Computed values

SeSnTe, sheet
functional: PBE
lowest zone-center optical phonon frequency (negative if imaginary): -62.52 cm^-1

CdCl$_{2}$, sheet, uniaxial strain ε$_{yy}$ = +2%, y in-plane and ⊥ shortest lattice vector
functional: PBE
lowest zone-center optical phonon frequency (negative if imaginary): 112.8 cm^-1

ordered Sn$_{0.5}$Si$_{0.5}$O$_{2}$ (Cmmm, no. 65)
functional: SevenNet-l3i5 (machine-learned potential)
lowest zone-center optical phonon frequency (negative if imaginary): 145.8 cm^-1

Cs3BrI2 (P4/mmm), +1.5% biaxial strain in the (001) plane
functional: MACE-MPA-0 (machine-learned potential)
lowest zone-center optical phonon frequency (negative if imaginary): 17.30 cm^-1

Ca$_{2}$H$_{6}$Os (Fm-3m, no. 225), ε$_{biax}$ = +2% in the (110) plane
functional: MACE-MPA-0 (machine-learned potential)
lowest zone-center optical phonon frequency (negative if imaginary): 133.6 cm^-1

CN$_{2}$TaW$_{2}$ (P-6m2, no. 187)
functional: PBEsol
lowest zone-center optical phonon frequency (negative if imaginary): 122.7 cm^-1

rutile IrO$_{2}$, +2% axial strain in the [001] direction
functional: PET-OMAD-S (machine-learned potential)
lowest zone-center optical phonon frequency (negative if imaginary): 169.9 cm^-1

AlO$_{4}$P (I-4, no. 82), under biaxial strain of -2.25% in the (001) plane, other dimensions fixed
functional: r2SCAN
lowest zone-center optical phonon frequency (negative if imaginary): 142.5 cm^-1

B$_{2}$NP (P3m1, no. 156), ε$_{biax}$ = +2% in the (11-20) plane
functional: GFN1-xTB (tight binding)
lowest zone-center optical phonon frequency (negative if imaginary): 272.5 cm^-1

InSbSe$_{3}$, sheet, using the BiSbSe$_{3}$ cell parameters
functional: PBEsol
lowest zone-center optical phonon frequency (negative if imaginary): 32.88 cm^-1

ordered In$_{0.75}$Al$_{0.25}$P (P-43m, no. 215), ε$_{biax}$ = -1.2% in the (001) plane
functional: r2SCAN
lowest zone-center optical phonon frequency (negative if imaginary): 68.79 cm^-1
orientationally averaged electronic relative permittivity ε$_{r}$,∞: 8.861

SnSi3O8 (P2/m)
functional: PBEsol
lowest zone-center optical phonon frequency (negative if imaginary): 172.8 cm^-1
orientationally averaged electronic relative permittivity ε$_{r}$,∞: 3.778
n$_{avg}$ (long-wavelength limit, mean over directions): 1.944